compound; symmetry; functional; result
AlCCo2La2; No. 71; r2SCAN with spin–orbit coupling; "La orbital magnetic moment (spin quantization axis along b) -0.005 Bohr magnetons; orbital moment of La for c-axis magnetisation -0.002 Bohr magnetons; orbital moment of Co for c-axis magnetisation 0.039 Bohr magnetons"
TiCr2B4; Immm; r2SCAN with spin–orbit coupling; orbital moment of Cr with magnetisation in the [1 0.78 0] direction -0.012 Bohr magnetons
CoNi3Sc2; No. 194; r2SCAN with spin–orbit coupling; "Sc orbital magnetic moment (spin quantization axis along [120]) -0.005 Bohr magnetons; Ni orbital magnetic moment (spin quantization axis along [120]) 0.017 Bohr magnetons"
CrCu3S4; No. 121; r2SCAN with spin–orbit coupling; "orbital moment of S for c-axis magnetisation -0.002 Bohr magnetons; orbital contribution to the S magnetic moment with spins oriented along the a axis -0.002 Bohr magnetons"
AlHfV; No. 74; r2SCAN with spin–orbit coupling; orbital contribution to the V magnetic moment with spins oriented along the a axis -0.084 Bohr magnetons
MnNi2Rh3; No. 65; r2SCAN with spin–orbit coupling; "Mn orbital magnetic moment (spin quantization axis along b) 0.027 Bohr magnetons; Ni orbital magnetic moment (spin quantization axis along b) 0.034 Bohr magnetons; orbital contribution to the Mn magnetic moment with spins oriented along the a axis 0.030 Bohr magnetons; orbital contribution to the Ni magnetic moment with spins oriented along the a axis 0.037 Bohr magnetons"
CrO3Rb2; No. 15; r2SCAN with spin–orbit coupling; orbital moment of Cr with magnetisation in the [0.64 0 1] direction -0.028 Bohr magnetons
IrTi2V; No. 123; r2SCAN with spin–orbit coupling; orbital moment of Ir for c-axis magnetisation -0.007 Bohr magnetons
Y2TiCo16; R3m; r2SCAN with spin–orbit coupling; "orbital moment of Ti for c-axis magnetisation -0.024 Bohr magnetons; orbital contribution to the Ti magnetic moment with spins oriented along the a axis -0.025 Bohr magnetons"
Ir3PtV2; No. 65; r2SCAN with spin–orbit coupling; "orbital moment of Pt for c-axis magnetisation 0.025 Bohr magnetons; Pt orbital magnetic moment (spin quantization axis along b) 0.012 Bohr magnetons"
MnRh2Sb; No. 139; r2SCAN with spin–orbit coupling; "orbital moment of Rh for c-axis magnetisation 0.012 Bohr magnetons; orbital moment of Mn for c-axis magnetisation 0.028 Bohr magnetons; orbital contribution to the Rh magnetic moment with spins oriented along the a axis 0.004 Bohr magnetons; orbital contribution to the Mn magnetic moment with spins oriented along the a axis 0.021 Bohr magnetons"
AgCCrY2; No. 123; r2SCAN with spin–orbit coupling; "orbital moment of Y for c-axis magnetisation -0.003 Bohr magnetons; orbital moment of Cr for c-axis magnetisation -0.020 Bohr magnetons; orbital moment of Ag for c-axis magnetisation -0.011 Bohr magnetons; orbital contribution to the Y magnetic moment with spins oriented along the a axis 0.004 Bohr magnetons; orbital contribution to the Ag magnetic moment with spins oriented along the a axis -0.007 Bohr magnetons"